Calculated properties

HSE06 run on missing O atom near the interface of amorphous HfO₂ with amorphous InGaZn₄O₇, 3.1 Å from interface 2 in a-HfO₂, coordinated by 3 Hf and 1 Zn (remark: one site in one model; one charge is only metastable; a nearby site is lower; a lower state of another sort isn't counted; not converged with the cell's size; a lower structure may be missing; this method missed its lab check; includes rebonding) finished: vertical charge transition level above the VBM of amorphous InGaZn₄O₇ (charge +1 → +2) = 2.44 eV, lattice relaxation energy following the vertical +1 → +2 transition = 1.60 eV, ΔQ = (Σ mi ΔR_i²)^½ between charge states +2 and +1 = 21.7 amu^½ Å